DFT results

According to r2SCAN+rVV10, polar orthorhombic (Pca21) ZrO2 with Gd on 6.25% of the cation sites and compensating vacancies on 1.56% of the O sites ((111) film at -1% biaxial strain, one quasi-random Zr30Gd2O63 cell) has a density of 6.181 g/cm³ and an effective infrared-active mode frequency of 289 cm^-1.
According to r2SCAN+rVV10, wurtzite ZnO with Na on 4.17% of the cation sites and In on 4.17% of the cation sites (stress-free, one quasi-random Zn44Na2In2O48 cell) has a density of 5.673 g/cm³, an effective polar phonon frequency normal to the c axis of 398 cm^-1 and an effective polar phonon frequency for E ∥ c of 368 cm^-1.
At the r2SCAN+rVV10 level, P21/c monoclinic ZrO2 with 6.25% Al and 3.12% Ce cation-site substitution and 1.56% compensating O-site vacancies (stress-free, one quasi-random Zr29Al2CeO63 cell) shows a density of 5.737 g/cm³ and an effective infrared-active mode frequency of 339 cm^-1.
According to GGA-PBEsol, antisite disorder in Al3Sc (space group Pm-3m) (long-range order parameter 0.74, where 1 is ordered and 0 random) has a density of 3.01 g/cm³ and a volumetric strain with respect to the ideal crystal with an equal number of sites (error bar of at least 0.5 percentage points) of 2.4 %.